Within HSE06 hybrid DFT, Ag on Ga's site in wurtzite GaN in P63mc (charge +1, spin 3/2, about C3v symmetry, nucleus: Ga with 4 N at 1.94 to 1.95 Å, 5.52 Å from the atom with the most spin, mean of 3 alike) (remark: the isotropic part lacks core polarization) is found to have a ⁶⁹Ga isotropic hyperfine coupling of -2.99 MHz and a b(⁶⁹Ga) (axial hf term, A∥ = a + 2b) of 0.15 MHz.
Li on Ga's site next to interstitial H in β-Ga2O3 in C2/m (charge 0, spin 1/2, on the Ga site with 4 O at a mean 1.84 Å, about C1 symmetry, nucleus: Ga with 6 O at 1.92 to 2.08 Å, 2.0 Å from the atom with the most spin) was studied in HSE06 hybrid DFT (remark: the isotropic part lacks core polarization), where its ⁶⁹Ga isotropic hyperfine coupling equals -56.8 MHz and its b(⁶⁹Ga) (axial hf term, A∥ = a + 2b) equals -0.38 MHz.
Within PBEsol on HSE06 geometries, a Pd_{Ga} center in GaAs (charge -1, spin 1, about C3v symmetry, nucleus: Ga with 4 As at 2.41 to 2.47 Å, 3.95 Å from the atom with the most spin, mean of 3 alike) (remark: the ground state is unsure; sensitive to the k-mesh; the isotropic part lacks core polarization) is found to have a ⁶⁹Ga isotropic hyperfine coupling of 28.7 MHz and a b(⁶⁹Ga) (axial hf term, A∥ = a + 2b) of 1.97 MHz.